First-principles data

When a two-dimensional crystal of ClPW (in-plane strain: +1%, biaxial) is calculated with rSCAN (remark: doubtful), the electron affinity χ is 5.7 eV.
We ran HSE06 hybrid DFT on a sheet of CrI3 and found that its electron affinity χ is 4.4 eV.
We ran r2SCAN+D4 on a two-dimensional crystal of indium monosulfide (constrained to the InSe lattice) and found that its electron affinity χ is 4.8 eV.
When a two-dimensional crystal of platinum dioxide is calculated with GGA-PBEsol, the electron affinity χ is 5.2 eV.
We ran GGA-PBEsol on a sheet of PbBi2Se4 and found that its electron affinity χ is 5.1 eV.
When a two-dimensional crystal of molybdenum diselenide (ε$_{yy}$ = +2.4%, other strain components zero, y in-plane and ⊥ shortest lattice vector) is calculated with HSE06@PBE, the electron affinity χ is 3.7 eV.
We ran GGA-PBE on a two-dimensional crystal of Mo$_2$S$_3$Se (remark: doubtful) and found that its electron affinity χ is 3.9 eV.
We ran HSE06@PBE on a two-dimensional crystal of potassium iodide and found that its electron affinity χ is 1.5 eV.